Computed values

When the Nb5 Pd1(010) surface (space group Cmmm) is calculated with the study of adsorption in HSE06+D4 (starting from r2SCAN's structures), the hydrogen adsorption energy E_ads at the HSE06-D4 level is -1.19 eV.

We ran the study of adsorption in HSE06+D4 (starting from r2SCAN+rVV10's structures) on the Bi1 Rh1 Se1(100) surface (space group P2_13) (remark: at this coverage) and found that its hydrogen adsorption energy E_ads at the HSE06-D4 level is -0.18 eV.

We ran the study of adsorption in HSE06+D4 (starting from r2SCAN's structures) on the (001) surface of monoclinic RbTaO3 (space group C2/m) (remark: at this coverage) and found that its hydrogen adsorption energy E_ads at the HSE06-D4 level is 1.13 eV.

When the MAX-phase Ti2GeC(10-10) surface is calculated with the study of adsorption in HSE06+D4 (starting from r2SCAN's structures), the hydrogen adsorption energy E_ads at the HSE06-D4 level is -0.01 eV.

We ran the study of adsorption in HSE06+D4 (starting from r2SCAN's structures) on the chalcopyrite CdSiAs2(110) surface (space group I-42d) and found that its hydrogen adsorption energy E_ads at the HSE06-D4 level is 0.03 eV.

We ran the study of adsorption in HSE06+D4 (starting from r2SCAN's structures) on the Ba1 Cu1 Zn2(010) surface (space group Cmcm) and found that its hydrogen adsorption energy E_ads at the HSE06-D4 level is -0.62 eV.

We ran the study of adsorption in HSE06+D4 (starting from r2SCAN's structures) on the ordered Hf1.5Zr0.5N(102) surface (space group Pm) and found that its hydrogen adsorption energy E_ads at the HSE06-D4 level is -1.62 eV.

We ran the study of adsorption in HSE06+D4 (starting from r2SCAN's structures) on the (010) surface of Ba2Pd5Sn3 (space group Ibam) and found that its hydrogen adsorption energy E_ads at the HSE06-D4 level is -0.51 eV, its CO adsorption energy (HSE06+D4) is -1.40 eV and its E_ads(H) − E_ads(CO) (HSE06+D4) is 0.89 eV.

We ran the study of adsorption in HSE06+D4 (starting from r2SCAN's structures) on the B1 Mo1 W1(100) surface (space group Fmmm) and found that its hydrogen adsorption energy E_ads at the HSE06-D4 level is -1.14 eV, its nitrogen adsorption energy E_ads at the HSE06-D4 level is -2.48 eV and its E_ads(H) − E_ads(N) (HSE06+D4) is 1.34 eV.

We ran the study of adsorption in HSE06+D4 (starting from r2SCAN's structures) on the Cu1 Hg2 In1 S4(110) surface (space group Pmn2_1) (remark: at this coverage) and found that its hydrogen adsorption energy E_ads at the HSE06-D4 level is 1.32 eV.

When the MoAlB MAB phase(010) surface is calculated with the study of adsorption in HSE06+D4 (starting from r2SCAN's structures), the hydrogen adsorption energy E_ads at the HSE06-D4 level is -0.76 eV, the sulfur adsorption energy E_ads at the HSE06-D4 level is -2.53 eV and the E_ads(H) − E_ads(S) (HSE06+D4) is 1.77 eV.

We ran the study of adsorption in HSE06+D4 (starting from r2SCAN+rVV10's structures) on the Hf1 Mo1 Sb4(010) surface (space group Cm) and found that its hydrogen adsorption energy E_ads at the HSE06-D4 level is -1.35 eV.

We ran the study of adsorption in HSE06+D4 (starting from r2SCAN+rVV10's structures) on the 1T-ZrS2(0001) surface (remark: at this coverage) and found that its hydrogen adsorption energy E_ads at the HSE06-D4 level is 0.92 eV.

When the Hf1 Ni1 Si1(101) surface (space group Pnma) is calculated with the study of adsorption in HSE06+D4 (starting from r2SCAN's structures), the hydrogen adsorption energy E_ads at the HSE06-D4 level is -1.14 eV, the sulfur adsorption energy E_ads at the HSE06-D4 level is -3.57 eV and the E_ads(H) − E_ads(S) (HSE06+D4) is 2.43 eV.

We ran the study of adsorption in HSE06+D4 (starting from r2SCAN's structures) on the ordered Ta0.5Nb0.5(110) surface (space group Pm-3m) and found that its hydrogen adsorption energy E_ads at the HSE06-D4 level is -1.24 eV, its CH3 adsorption energy (HSE06+D4) is -0.52 eV and its E_ads(H) − E_ads(CH3) (HSE06+D4) is -0.72 eV.

We ran the study of adsorption in HSE06+D4 (starting from r2SCAN's structures) on the ordered Hf0.5Ti0.5N(110) surface (space group P4/mmm) and found that its hydrogen adsorption energy E_ads at the HSE06-D4 level is -0.42 eV.